Calculated properties

Formula  Symmetry  Method  Density of states at the Fermi level [per eV per atom]
V5Mo4Cr2  P-1  r2SCAN meta-GGA  0.78
ScInSn2  P4/mmm  r2SCAN meta-GGA  0.44
Y3Mg7Ir4  C2/m  r2SCAN meta-GGA  0.42
SrAuZn  P-6m2  r2SCAN meta-GGA  0.51
MgPt7Sb2  I4/mmm  r2SCAN meta-GGA  0.44
Ra2Ag5AmS6  C2/m  r2SCAN meta-GGA  0.15
Ca6Mg5Al  Immm  r2SCAN meta-GGA  0.67
ScHfTi  Cmcm  r2SCAN meta-GGA  0.88